Calculated properties

| Formula | Symmetry | Functional | Computed Eg [eV] |
|---|---|---|---|
| Mg2Sb3B4F25 | #143 | r²SCAN+rVV10 | 5.29 |